Simulation summary

## gas-phase dissociative ionization e⁻ + IrCp(OH2) → IrCp⁺ + H2O + 2 e⁻
CCSD(T)//ωB97X-D3(BJ) results
remark: not checked against measurements; a ground state's spin is unsure
reaction threshold energy from thermochemistry at 0 K: 7.35 eV

## bond cleavage in HCOOH* yielding HCOO* and H* on the (111) facet of Rh after preadsorption of 1.9 C5H4Et per nm², 1.57 nm² cell
harmonic transition-state theory on optB88-vdW//rev-vdW-DF2 results
remark: the same calculation in rev-vdW-DF2 missed its lab check on clean surfaces' barriers; any barrier to entering the layer is left out
log10 of the probability of reaction per impinging gas molecule at 300 °C, provided the layer does not block it: 0.0

## phosphosilicate glass with one P to eight Si (modelled as Si32P4O74), reaction P-O + CH3OH → P-OCH3 + H-O of one molecule with one P-O bond, at one 1.59 Å bond picked for a low transition state, with the attacked P bonded to 4 O, and the leaving O to 1 P and 1 Si at an angle of 136° to the bond
r2SCAN+rVV10 results
remark: not checked against measurements; the glass is a bond-switching model
pre-reactive complex energy relative to the separated reactants (free molecule and empty glass): -0.51 eV

## 4H-SiC [P63mc], F on C's site next to interstitial F, on the quasi-cubic site of C, net spin 0 μB at charge +2 and 1 μB at charge +1
DD-r2SCAN results
(+1/+2) level relative to the valence band maximum: 2.51 eV
(+1/+2) level's depth below the conduction band minimum: 1.00 eV

## wurtzite GaN [#186], silicon at an interstitial site, charge +2, no free-carrier scattering, averaged over directions
r2SCAN + T-matrix and Boltzmann transport results
remark: this method missed its lab check on dopants that give free carriers; the defect's scattering is probably a little low; its structure depends on the supercell's size
defect concentration at which κ_latt(300 K) is 10% below its defect-free value: 4.2e+18 cm⁻³
defect concentration at which κ_latt(300 K) is 50% below its defect-free value: 6.3e+19 cm⁻³

## Tl-doped InGaZnO4 (R3m, 6.25% of Ga sites, 7.7×10²⁰ cm⁻³), crystal with Ga and Zn in separate layers, periodic array of neutral dopants, at the undoped r2SCAN lattice, no spin-orbit coupling
LAK on r2SCAN geometries results
remark: not checked against measurements
ΔE_VBM (doped minus undoped, host cores aligned): 0.017 eV
VBM spectral weight: 97 %
proportion of the VBM wavefunction residing on Tl: 0.1 %
change in CBM energy due to doping, with the host atom cores as reference: -0.111 eV
spectral weight P_Km(k) of the conduction band edge state: 97 %
percentage contribution of thallium to the conduction band minimum (CBM): 6.5 %

## hydroxylated monoclinic HfO2 (-111) with terminal and bridging OH densities of 2.3 and 2.3 nm⁻² respectively, reaction O-HfCl3* + O → O-HfOCl2* + Cl (ligand's substitution by a radical; following O-H* + HfCl4 → O-HfCl3* + HCl; the grafted Hf is bonded to two O and one OH of the surface), 1.31 nm² cell
RPBE//r2SCAN+rVV10 results
remark: not checked against measurements
reaction energy from separated reactants to separated products: -0.73 eV

## single Nb adatom on the W(211) surface
transition-state theory on RPBE with PBEsol's prefactor results
remark: the same calculation in r2SCAN+rVV10 missed its lab check on barriers
k_hop,2 per path, second-easiest direction (T = 25 °C): 2.6e-35 s⁻¹
k_hop,2 per path, second-easiest direction (T = 100 °C): 7.7e-26 s⁻¹
k_hop,2 per path, second-easiest direction (T = 250 °C): 4.7e-15 s⁻¹
k_hop,2 per path, second-easiest direction (T = 400 °C): 4.5e-09 s⁻¹

## hydroxylated α-cristobalite SiO2(101) (single silanols, 4.9 OH/nm²), band of the O-H stretch of weakly hydrogen-bonded OH bonded to Si (2 modes per cell) at the reacting site after the step O-SiMe3* + ZrCl4 → O-ZrCl3* + SiMe3Cl (earlier: SiMe3(NMe2) binds at O-H and loses NMe2 as HNMe2), 1.6 nm² cell
rev-vdW-DF2 results
remark: not checked against measurements; the product may have lower forms
per-cell infrared absorption intensity for light polarized normal to the surface: 75 km/mol

## reaction TiCpCl3* → TiCpCl2* + Cl* on Si/Ti-terminated Ti5Si3(0001)
harmonic transition-state theory on optB88-vdW//rev-vdW-DF2 results
remark: the same calculation in rev-vdW-DF2 missed its lab check on barriers; the program warned about an electronic state; the path may rise further; it probably has a faster way to split; only an estimate, as no saddle converged
200 °C forward rate constant, log10(k/s⁻¹): 12.2
300 °C forward rate constant, log10(k/s⁻¹): 12.2
400 °C forward rate constant, log10(k/s⁻¹): 12.2
log10 of the reaction probability per gas-surface collision at 300 °C: 0.0

## reaction Al(C2H5)2(EtCp)* → Al(C2H5)2* + (EtCp)* on Al-terminated NiAl(100)
RPBE//rev-vdW-DF2 results
remark: this method puts whole depositions too far uphill; an adsorbate's ring lies on the surface, and has nearly left its metal
ΔE_rxn (species adsorbed separately): -1.01 eV

## dissociation of adsorbed N2H4 to adsorbed NH2NH and H on Mo(110) with 2.3 preadsorbed acetylacetonate ligands per nm², 1.75 nm² cell, acac: acetylacetonate
harmonic transition-state theory on RPBE//rev-vdW-DF2 results
remark: the layer has a lower arrangement that the search missed; any barrier to entering the layer is left out
log10 of the probability of reaction per impinging gas molecule at 300 °C, provided the layer does not block it: -7.4

## hafnon (HfO4Si), iron at the hafnium position, in its lowest form at each charge
DD-r2SCAN results
remark: the spin is unsure; the supercell may bias an open shell's anisotropy; not checked against measurements
rate of change of formation energy with (001) in-plane biaxial tensile strain at charge 0: 100 meV/%
lowest slope of formation energy vs. tensile strain among defect orientations, uniaxial stress along [100], charge 0: 28 meV/%
maximum ∂E_form/∂ε over orientations, uniaxial tension along [100] with lateral relaxation, charge state 0: 67 meV/%

## pristine (-111) facet of m-ZrO2, C atom (bonded to H, N and 2 C; one of 2 alike) of intact adsorbed SiH3(NiPr2), coverage 0.75 per nm²
PBEsol ΔSCF on r2SCAN+rVV10 geometries results
remark: not checked against measurements
core-level C 1s binding-energy shift (relative to C bonded to H, N and 2 C in gaseous SiH3(NiPr2)): -1.11 eV

## SH/H-terminated Ge(100)-(2×1) (one of each per dimer, all SH on the same side of the dimer row), band of the bend of SH bonded to Ge (2 modes per cell) at the reacting site after the step S-H* + Hf(NMe2)4 → S-Hf(NMe2)3* + HNMe2, 1.3 nm² cell
DFT-PBEsol results
remark: not checked against measurements; the product may have lower forms
per-cell infrared absorption intensity for light polarized normal to the surface: 0.1 km/mol

## gaseous SrO, name: strontium monoxide
binary-encounter-Bethe (BEB) theory on Hartree-Fock orbitals with an ωB97M-V threshold results
remark: not checked against measurements
Maxwellian EII rate coefficient at kT_e = 3 eV: 1e-14 m³/s